DFT-r2SCAN gives Li1 N1 Pb1 (P6_3mc) a theoretical minimum vertical band gap of 1.413 eV.